Computed values

A Pt-for-Ga substitution in IGZO (ZnInGaO₄) (space group R3m, #160) (chemically ordered cell, net defect charge -1, Pt relaxes away from the substitutional site) was studied in PBEsol (remark: its small supercell probably lowers the symmetry), where its smallest eigenvalue of the on-site force-constant matrix of Pt equals 10.6 eV/Å², its on-site force constant of Pt along the intermediate principal axis equals 31.2 eV/Å² and its Pt self-force constant along the stiffest principal axis equals 35.5 eV/Å².